Calculations on MoO(CH3)F3* dissociation into MoOF3* and CH3* on Mo(110) with harmonic transition-state theory on RPBE//rev-vdW-DF2 yield a log10(k_f/s⁻¹) at 200 °C of 9.8, a log10(k_f/s⁻¹) at 300 °C of 10.4, a log10(k_f/s⁻¹) at 400 °C of 10.8 and a log10(k_rev/s⁻¹) at 300 °C, per site at unit coverages of 2.1.
With harmonic transition-state theory on r²SCAN+rVV10//rev-vdW-DF2, we obtain for dissociation of adsorbed cyclo[C(C(C)(CH3))CHCHC(CH2)CHCH] into cyclo[C(C(C)(CH2))CHCHC(CH2)CHCH]* and H* on Ru(0001) (remark: the same calculation in rev-vdW-DF2 missed its lab check on barriers) a log10(k_f/s⁻¹) at 200 °C of 5.6, a log10(k_f/s⁻¹) at 300 °C of 6.9, a log10(k_f/s⁻¹) at 400 °C of 7.7 and a log10(k_rev/s⁻¹) at 300 °C, per site at unit coverages of 6.5.